First-principles data

| compound | symmetry | functional | result |
|---|---|---|---|
| tetragonal SnO2 | I4/m | DD-r²SCANH with spin-orbit coupling | DD-r²SCANH E_g(min. direct) − E_g(fundamental) 0.17 eV |
| (NH4)2B4O7·H2O | Cc | r²SCAN+rVV10 | formation enthalpy -1.5 eV/atom |
| orthorhombic TlLiO2 | Pmc2_1 | r²SCANh | calculated bandgap 1.6 eV |
| double perovskite IrFeSr2O6 | C2/m | DFT-r2SCAN | maximum on-site magnetic moment 3.80 μ_B; magnetisation μ_0M 0.67 T; modulus of the electron spin polarization P(E_F) 100 %; ferromagnetic stabilization energy relative to the lowest competing magnetic order 9 meV per magnetic atom |
| monoclinic ReCsH8 | C2/m | DFT-r2SCAN | net magnetization 0.0 Bohr magnetons per atom |
| tetragonal NbAcRa2O6 | I4/m | DFT-HSE06 | net magnetization 0.0 Bohr magnetons per atom |
| monoclinic AlCrO4H2 | Pm | r²SCAN+U | calculated smallest valence-to-conduction band separation at the same k-point 3.79 eV |
| hexagonal Al2NiZr6 | P-62m | DFT-r2SCAN | V/N 20 A^3/atom |
| trigonal MnRb4SeCl4 | P3m1 | r²SCAN+rVV10 | density 3.18 g/cm^3; E_hull (compound itself excluded from the hull) 48 meV per atom; E_coh 3.44 eV/atom |
| Cs2KCl3 | Cmcm | r²SCAN+rVV10 | formation enthalpy -2.3 eV/atom |
| monoclinic CaPtC2N2 | C2/m | DFT-PBEsol | V/N 17 A^3/atom |
| K2FeGaO4 | Pc | r²SCAN+U | V/N 16 A^3/atom |
| trigonal Ge3N4 | P3m1 | DFT-r2SCAN | net magnetization 0.0 Bohr magnetons per atom |
| tetragonal ReNiSbO6 | P4_2nm | DFT-r2SCAN | maximum on-site magnetic moment 1.60 μ_B; magnetisation μ_0M 0.00 T; modulus of the electron spin polarization P(E_F) 41 % |
| orthorhombic ZnRu2B2 | Cmmm | DFT-r2SCAN | density 9.15 g/cm^3; E_hull (compound itself excluded from the hull) 91 meV per atom; E_coh 5.51 eV/atom; DOS(E_F) 0.35 per eV per atom |
| half-Heusler PtMgSb | F-43m | DFT-PBE | net magnetization 0.0 Bohr magnetons per atom |